Calculated properties

DFT-HSE06 run on ferroelectric orthorhombic HfO₂, Ti_{Hf}–Hᵢ center, charge -2, spin 1/2, about C1 symmetry, nucleus: Hf with 7 O at 2.05 to 2.29 Å, 3.39 Å from the atom with the most spin (remark: the electron may be partly the host's own) finished: atomic spin population (Voronoi partitioning) = 0.002 electrons, Nd↑ − Nd↓ in the atom's PAW sphere = 0.002 electrons
PBEsol on HSE06 geometries run on 4H-SiC [P63mc], Ti on Si's site next to interstitial C, 4H polytype, charge -1, spin 1/2, on the quasi-cubic site of Si, about Cs symmetry, nucleus: Si with 4 C at 1.84 to 1.91 Å, 4.39 Å from the atom with the most spin, mean of 2 alike finished: atomic spin population (Voronoi partitioning) = 0.008 electrons